Simulation summary

formula, system, method, remark, "energy of the transition state relative to the neutral dangling bond alone, H2 in the gas and a hole at the valence edge of Ge [eV]"
"threefold-coordinated Ge atom bonded to two Ge and one O, close to the Al₂O₃/Ge(001) interface", "0.3 Å into the Ge from interface 2, the lower (001) face of Ge against Al2O3, total charge +1, reaction: among the atoms of Ge-H + H in a bond of the channel, a step that breaks Ge-H, Ge-H, Ge-H and O-Al and forms Ge-H, Ge-Ge and O-H", r2SCAN, "one path at one site in one model; a more direct path may be much lower; more than one step, with one saddle converged; not checked against measurements", 1.14